| formula | case | functional | Nb-N distance to the leaving ligand in the reactant [Å] | total Wiberg-Mayer bond order to the leaving ligand | relaxed force constant of the bond that breaks [N/m] | Bader charge on the leaving ligand in the reactant [e] | electronic dissociation energy to unrelaxed fragments [kJ/mol] |
|---|---|---|---|---|---|---|---|
| gas-phase reaction NbCl5(NMe3) → NbCl5 + NMe3 | - | PBE0-D3(BJ) | 2.528 | 0.29 | 55 | 0.12 | 151 |
| the gas-phase reaction NbCl5(NCMe) → NbCl5 + MeCN | NCMe: acetonitrile | PBE0-D3(BJ) | 2.299 | 0.32 | 89 | 0.07 | 105 |